DFT results

Formula  Case  Functional  Remark  Energy of removal at the most favourable site found, using surface ligands where any are needed [eV]
Si(100) 2×1 with both atoms of every dimer bearing one H, and I in place of 3.4 H per nm²  removal of one surface atom as SiI(g), 1.18 nm² cell  RPBE//r2SCAN+rVV10  not checked against measurements; an upper bound  5.25
initially bare NiAl(110), after adsorbing 1.1 S per nm²  removal of one surface atom as Ni(g), 0.92 nm² cell  r2SCAN+rVV10  not checked against measurements; an upper bound  5.73
F-substituted bixbyite In2O3(111) (initially bare, 5.1 O nm⁻² replaced, 2 F for each)  removal of one surface atom as InF3(g), 1.78 nm² cell  RPBE//r2SCAN+rVV10  not checked against measurements; a rebuilt layer, which a real surface needn't reach; an upper bound  3.08
restructured amorphous Si3N4 surface bearing NH2 and NH following uptake of 6.9 HF per nm²  removal of one surface atom as NH3(g), 1.16 nm² cell  rev-vdW-DF2//r2SCAN+rVV10  not checked against measurements; a rebuilt layer, which a real surface needn't reach; an upper bound; one patch of a glass that a learned potential made  0.49
initially bare amorphous HfO2 surface at an adsorbed HCl coverage of 7.5 nm⁻²  removal of one surface atom as HfCl4(g), 1.20 nm² cell  r2SCAN+rVV10  not checked against measurements; a rebuilt layer, which a real surface needn't reach; an upper bound; one patch of a glass that a learned potential made  1.28
Cl-covered GaAs(110) at a coverage of 17.7 Cl atoms/nm², starting from the clean surface  removal of one surface atom as GaCl3(g), 1.35 nm² cell  RPBE//r2SCAN+rVV10  not checked against measurements; a rebuilt layer, which a real surface needn't reach; an upper bound  -0.18
pristine monoclinic ZrO2(-111) slab after adding 10.5 HBr per nm² as adsorbate  removal of one surface atom as ZrBr4(g), 1.33 nm² cell  HSE06//r2SCAN+rVV10  not checked against measurements; a rebuilt layer, which a real surface needn't reach; an upper bound  0.48
bare Ru(0001) following bromine adsorption, 7.9 × 10¹⁴ cm⁻² Br added  removal of one surface atom as RuBr3(g), 0.76 nm² cell  rev-vdW-DF2//r2SCAN+rVV10  not checked against measurements; an upper bound  6.90
HBr-adsorbed β-Ga2O3(010) (rearranged, initially clean, 2.9 molecules/nm²)  removal of one surface atom as H2O(g), 1.37 nm² cell  HSE06//r2SCAN+rVV10  not checked against measurements; an upper bound  1.92
initially clean α-Al2O3(0001) slab in which 2.9 oxygen atoms per nm² have each been exchanged for 2 F  removal of one surface atom as AlF3(g), 1.37 nm² cell  r2SCAN+rVV10  not checked against measurements; an upper bound  5.80
bare Cu(111) following chlorine adsorption, 9.1 × 10¹⁴ cm⁻² Cl added  removal of one surface atom as Cu(g), 0.66 nm² cell  rev-vdW-DF2//r2SCAN+rVV10  not checked against measurements; an upper bound  3.75
initially bare Si0.5Ge0.5(100), with buckled dimers (p(2×2)), after adsorbing 3.3 HCl per nm²  removal of one surface atom as SiCl(g), 1.23 nm² cell  RPBE//r2SCAN+rVV10  not checked against measurements; an upper bound; one random arrangement of the alloy  4.53
bare Ag(111) following iodine adsorption, 10.4 × 10¹⁴ cm⁻² I added  removal of one surface atom as AgI(g), 0.86 nm² cell  RPBE//r2SCAN+rVV10  not checked against measurements; a rebuilt layer, which a real surface needn't reach; an upper bound  0.93
OH-terminated a-InGaZnO4 (rearranged) after substitution of Br for 6.9 OH per nm²  removal of one surface atom as InBr3(g), 1.16 nm² cell  RPBE//r2SCAN+rVV10  not checked against measurements; a rebuilt layer, which a real surface needn't reach; an upper bound; one patch of a glass that a learned potential made  1.64
Ge(100) slab with F surface coverage of 7.8 atoms per square nanometre, built from the bare p(2×2) surface with buckled dimers  removal of one surface atom as GeF(g), 1.28 nm² cell  HSE06//r2SCAN+rVV10  not checked against measurements; a rebuilt layer, which a real surface needn't reach; an upper bound  3.74
initially bare NiSi(010) surface (Pnma, shortest axis b) at an adsorbed I coverage of 3.5 nm⁻²  removal of one surface atom as NiI2(g), 1.13 nm² cell  RPBE//r2SCAN+rVV10  not checked against measurements; a rebuilt layer, which a real surface needn't reach; an upper bound; the starting surface has a lower form  3.48
initially bare rutile TiO2(110), after adsorbing 7.8 HCl per nm²  removal of one surface atom as H2O(g), 1.15 nm² cell  RPBE//r2SCAN+rVV10  not checked against measurements; a rebuilt layer, which a real surface needn't reach; an upper bound; sensitive to the slab's thickness  0.33
4H-SiC(0001), with one H on each top Si atom, after replacing 6.1 H per nm² by F  removal of one surface atom as SiF(g), 0.98 nm² cell  r2SCAN+rVV10  not checked against measurements; an upper bound; on the hexagonally stacked one of this polytype's two terraces  9.66
one-layer-thick MoS2 with 2.9 × 10¹⁴ S atoms/cm² each replaced by 2 O  removal of one surface atom as SO2(g), 1.40 nm² cell  HSE06//r2SCAN+rVV10  not checked against measurements; a rebuilt layer, which a real surface needn't reach; an upper bound; its electronic state is in doubt; this coverage is unstable against its neighbours, or a lower structure was missed  -0.05
fluorinated rutile SnO2(110) with 4.7 terminal F/nm² and 4.7 bridging F/nm², plus 1.6 adsorbed HF/nm²  removal of one surface atom as H2O(g), 1.29 nm² cell  rev-vdW-DF2//r2SCAN+rVV10  not checked against measurements; an upper bound; sensitive to the slab's thickness  4.00
initially bare Al(100), after adsorbing 25.1 F per nm²  removal of one surface atom as Al(g), 1.27 nm² cell  rev-vdW-DF2//r2SCAN+rVV10  not checked against measurements; a rebuilt layer, which a real surface needn't reach; an upper bound  3.99
bare Ir(111) following nitrogen adsorption, 7.9 × 10¹⁴ cm⁻² N added  removal of one surface atom as Ir(g), 0.76 nm² cell  rev-vdW-DF2//r2SCAN+rVV10  not checked against measurements; an upper bound  8.55
initially bare TiN(100) after substitution of 5.6 N per nm², each by 2 O  removal of one surface atom as Ti(g), 0.71 nm² cell  RPBE//r2SCAN+rVV10  not checked against measurements; a rebuilt layer, which a real surface needn't reach; an upper bound  7.03
rearranged form of bare C54-TiSi2(001), after adsorbing 11.5 Cl per nm²  removal of one surface atom as SiCl4(g), 1.57 nm² cell  rev-vdW-DF2//r2SCAN+rVV10  not checked against measurements; a rebuilt layer, which a real surface needn't reach; an upper bound  1.25